Computed values

| Formula | Case | Method | Remark | Segregation energy from an interstitial site in bulk Ir (negative if bound) (most stable site) [eV] |
|---|---|---|---|---|
| fcc Ir Σ3(111)[1-10] symmetrical tilt grain boundary with N solute | 0.77 nm² per solute atom | RPBE | the same calculation in r2SCAN missed its lab check | -0.07 |